First-principles data

formula  space group  system  method  remark  E$_f$ [eV atom⁻¹]  expt.
ScInAl$_2$N$_4$  R$\bar{3}$m  -  PET-MAD-S 1.6 (machine-learned potential)  -  -1.2  -
CeSbTe  P4/nmm  -  DFT (PBEsol)  -  -1.1  -
Ag$_4$Cu  C2/c  -  DFT (PBEsol)  -  0.1  -
Cd$_2$HgO$_3$  Cc  -  rev-vdW-DF2  -  -0.9  -
Sr2SnP2  Cmc21  -  DFT-LDA  doubtful: it includes the strain energy of another functional's geometry  -0.9  -
Cu$_2$Sn$_3$  R$\bar{3}$c  -  HSE06 hybrid DFT  doubtful: it includes the strain energy of another functional's geometry  0.1  -
MoWRu$_6$Ge$_8$  R3  -  SCAN+rVV10  doubtful: it includes the strain energy of another functional's geometry  -0.2  -
Ni$_3$Sn$_2$  R$\bar{3}$m  -  SevenNet-l3i5 (machine-learned potential)  -  -0.3  Ni3Sn2 (γ): formation enthalpy -192.3 kJ/mol
Ba$_2$LiAg$_3$In$_3$Ge  P$\bar{4}$m2  -  r2SCAN meta-GGA  -  -0.3  -
Hf$_4$PtS$_{10}$  C2/m  -  r2SCAN+rVV10  doubtful: it includes the strain energy of another functional's geometry  -1.6  -
Co2NiAl4  R3m  -  DFT (PBEsol)  -  -0.3  -
Ga$_5$P$_2$As$_2$Sb  C2  -  r2SCAN meta-GGA  -  -0.4  -
MnFeB$_2$  Amm2  -  MS-PBEl  doubtful: it includes the strain energy of another functional's geometry  -0.4  -
LaS$_2$  Immm  -  MACE-MPA-0+D3(BJ) (machine-learned potential)  -  -2.0  LaS2 (phase not stated): formation enthalpy -156.7 kcal/mol (298 K)
GaAl$_2$PSb$_2$  Cm  -  WC  doubtful: it includes the strain energy of another functional's geometry  -0.2  -
Sn5Ge4Si  Cm  -  DFT (PBEsol)  -  0.0  -
Ge$_4$SeTe$_3$  P2/c  -  optB86b-vdW  doubtful: it includes the strain energy of another functional's geometry  -0.2  -
NaLiTe  P$\bar{6}$2m  -  SevenNet-0 (machine-learned potential)  -  -1.0  -
FePd2O6  P-31m  sheet, 1 layer  r2SCAN meta-GGA  doubtful: it includes the strain energy of another functional's geometry  -0.6  -
WPt$_8$  I4/mmm  -  mBEEF  doubtful: it includes the strain energy of another functional's geometry  -0.2  -
RhCu$_4$Al$_5$  P4/m  -  PET-MAD-S 1.6 (machine-learned potential)  -  -0.4  -
Bi4Sb2Se4Te5  Cm  -  DFT-LDA  -  -0.2  -
LaCrF6  Fm-3m  -  optPBE-vdW  -  -3.5  -
La$_4$PS$_3$  I4/mmm  -  vdW-DF3-opt1  -  -2.2  -
Zr8Zn4InGa3  Immm  -  r2SCAN meta-GGA  doubtful: it includes the strain energy of another functional's geometry  -0.4  -
MgHgPb$_2$P$_4$  I$\bar{4}$  -  DFT (PBEsol)  -  0.1  -
NbSn$_3$S$_8$  P2/m  2D form, 1 layer  r2SCAN+D3(BJ)  -  -0.6  -
Ca$_2$LaInSe$_2$S$_2$  P2/m  -  WC  -  -1.8  -
Ba2MgGa7  P-4m2  -  TM  doubtful: it includes the strain energy of another functional's geometry  -0.5  -
Ba$_3$SrCa$_2$Tc$_2$O$_{12}$  P$\bar{4}$  -  SevenNet-0 (machine-learned potential)  -  -2.5  -
CuAgSiSSe2  P21  -  DFT (PBEsol)  -  -0.3  -
V$_2$RhGa  I4/mmm  -  HSE06 hybrid DFT  doubtful: it includes the strain energy of another functional's geometry  -0.6  -